Simulation summary

## the gas-phase reaction AsH2(OiPr) → AsH3 + Me2CO
ωB97M-V//PBE0-D3(BJ) results
remark: not checked against measurements
HTS − H_reactants at 298 K, single step: 268.2 kJ/mol
Δ‡G (one step, 298 K, 1 bar): 270 kJ/mol
Δ‡G (one step, 500 K, 1 bar): 270 kJ/mol
Δ‡G (one step, 700 K, 1 bar): 271 kJ/mol